crystal & space group & case & functional & remark & result \\
\hline
SnGaBiTe & R3m & v$_\text{Bi}$ (q = 0) defect, 28-site supercell & r2SCAN+D3(BJ) & - & density of electronic states g(E) within roughly 0.4 eV on either side of the Fermi level 0.172 states/eV per atom \\
PdPb$_{2}$Cl$_{6}$(001) surface & P2$_{1}$/c & t$_{film}$ = 16.1 Å & rev-vdW-DF2 & - & electron affinity χ 4.84 eV \\
AgRb$_{5}$As$_{2}$ & R$\bar{3}$m & - & HSE06 & - & calculated bandgap energy 1.02 eV \\
ordered Mg$_{0.25}$Cd$_{0.25}$Hg$_{0.5}$S & I$\bar{4}$2m & - & PBEsol & - & incompressibility 60 GPa \\
BaMnPtO6 & P312 & (11-20) surface, 10.2 Å film & r2SCAN+rVV10 & - & ionization potential 5.99 eV \\
ordered SrMg$_{0.5}$Zn$_{0.5}$ & P4/mmm & - & r2SCAN & - & density of electronic states g(E) within roughly 0.4 eV on either side of the Fermi level 0.769 states/eV per atom \\
LaAgSeTe & R-3m & (11-20) surface, 4.7 Å film & HISS & - & calculated bandgap energy 2.66 eV \\
SnCaSr(110) surface & F$\bar{4}$3m & t$_{film}$ = 10.9 Å & WC & - & electron affinity χ 2.78 eV \\
AuNi(110) surface & P4/nmm & t$_{film}$ = 8.0 Å & r2SCAN & - & WF 4.90 eV \\
AlZnFe$_{2}$ & I$\bar{4}$m2 & - & PET-OMat-S (machine-learned potential) & - & cell volume per atom 12.7 Å³ per atom \\
Al$_{2}$Cu$_{3}$Ni & P3m1 & Si$_\text{Al}$ defect (site 3 of 4), x_Si = 25% & r2SCAN & doubtful: the cells may be in different spin or electronic states, so their differences needn't come from the stated change & density of electronic states g(E) within roughly 0.4 eV on either side of the Fermi level 0.474 states/eV per atom; total magnetic moment per cell 0.501 μ_B \\
ordered In$_{0.5}$Al$_{0.5}$P$_{0.5}$Sb$_{0.5}$ & Cm & v$_\text{P}$ (q = 0) defect (site 2 of 4), supercell size: 32 atoms, reference: pure elements & r2SCAN & - & defect formation enthalpy ΔH$_{f}$ 3.55 eV \\
ordered Mn$_{3}$Si$_{0.75}$Ge$_{0.25}$ & Pm$\bar{3}$m & - & r2SCAN & doubtful: the cells may be in different spin or electronic states, so their differences needn't come from the stated change & cell volume per atom 10.9 Å³ per atom \\
AlPtSr$_{2}$ & R3m & Sr$_\text{i}$ (q = 0) defect, 28-site supercell & r2SCAN & - & density of electronic states g(E) within roughly 0.4 eV on either side of the Fermi level 0.774 states/eV per atom \\
PtNi3Cu2Al4 & P3m1 & - & EAM (force field) & - & G$_{VRH}$ 18.95 GPa; Young's modulus E in the Hill approximation 53.17 GPa; elastic constant C$_{11}$ 125.4 GPa; elastic constant C$_{12}$ 102.2 GPa; elastic constant C$_{13}$ 62.96 GPa; elastic constant C$_{33}$ 121.1 GPa \\
In$_{2}$Au$_{5}$Sb$_{2}$(0001) surface & P$\bar{3}$m1 & t$_{film}$ = 13.6 Å & PBEsol & - & WF 4.90 eV \\
ordered Mg$_{0.8}$Zn$_{0.2}$In & P4/mmm & - & PET-OMat-S (machine-learned potential) & doubtful: it relaxed to a cell whose proportions differ from the given one's by over 8% & cell volume per atom 23.2 Å³ per atom \\
ZnAl2SnN4 & Pm & neutral Sn vacancy, 32-atom cell & r2SCAN & - & total magnetic moment per cell 4 μ_B; maximum spin magnetic moment on a single atom 0.872 μ_B \\
ordered In$_{0.8}$Al$_{0.2}$P$_{0.4}$Sb$_{0.6}$(100) surface & C2 & t$_{film}$ = 4.9 Å & PBEsol & doubtful: the gap is so narrow that the bands may be crossed or inverted & calculated direct gap E$_{g}$,dir 0.088 eV \\
In$_{2}$Cu$_{6}$Au & C2/m & - & HSE06 & - & E$_{form}$ -0.07 eV/atom \\
Ca2AgN & Cmcm & neutral B interstitial, 32-atom cell & mBEEF & - & calculated energy of the lowest unoccupied state relative to the highest occupied state 0.000 eV \\
InNiZrSe$_{3}$ & Cmcm & Mn$_\text{Ni}$ defect, 1 of 6 replaced & r2SCAN & doubtful: the cells may differ in a second way, such as a distortion that only some of them made, so their differences needn't come from the stated change & lattice parameter a 3.788 Å; lattice constant b 14.44 Å; cell parameter along the c axis 10.19 Å; lattice volume change on a per-atom basis 4.133 % \\
Cu$_{4}$La$_{2}$MgSi$_{3}$ & C222 & Zn$_\text{Si}$ defect (5-fold site), 1 of 9 replaced & r2SCAN+SOC & doubtful: it includes the strain energy of another functional's geometry & substitution energy 1.01 eV \\
MnCr2SnO6 & R3 & Ni substituting for Cr (site 2 of 2), 1 in 8 & r2SCAN+rVV10 & - & calculated maximum gap around the Fermi energy 1.458 eV; calculated energy of the lowest unoccupied state relative to the highest occupied state 0.000 eV \\